When the elementary step Rh(acac)(CO)<sub>2</sub>* → Rh(acac)(CO)* + CO* on the rhodium (111) surface predosed with 11.4 Al per nm² (1.57 nm² cell, acac: acetylacetonate) is calculated with rev-vdW-DF2 (remark: this method missed its lab check on clean surfaces' barriers; the layer has a lower arrangement that the search missed; the surface itself rearranges; the search may have missed a lower arrangement of the layer; it binds differently on the clean surface), the change in apparent activation energy relative to the clean surface, both measured from the gas phase is -0.40 eV.
When HCHO* → CH<sub>2</sub>* + O* on Ru(0001) with 3.1 Me-amd per nm² (1.59 nm² cell, Me-amd: N,N'-dimethylacetamidinate) is calculated with r²SCAN+rVV10//rev-vdW-DF2 (remark: the same calculation in rev-vdW-DF2 missed its lab check on clean surfaces' barriers; the clean surface's cell may differ in width), the change in apparent activation energy relative to the clean surface, both measured from the gas phase is 0.21 eV.